Calculated properties

Compound; Case; Functional; Remark; Result
hexagonal lanthana; C_La center, charge +1, at a 4-fold site of O, 4-fold site of O and a 4-fold site of O, C1 symmetry, local vibrational mode: the highest of 6; RPBE at r²SCAN's lattice; "its lab check passed, but had no case like this; the structure may be metastable in r2SCAN"; harmonic vibrational frequency 1313 cm^-1
β-Si3N4(0001) with 6.0 NH2 and 6.0 NH per nm²; band of the scissor of NH2 bonded to Hf and Si (3 modes per cell) at the reacting site before the step N-HfCl3* + N2H4 → N-HfCl2(NHNH2)* + HCl (earlier: HfCl4 binds at N-H and loses Cl as HCl), 1.5 nm² cell; r²SCAN+rVV10; such values missed their lab check in r2SCAN+rVV10; "intensity-weighted average harmonic wavenumber 1564 cm^-1; harmonic wavenumber with deuterium substituted for hydrogen 1156 cm^-1"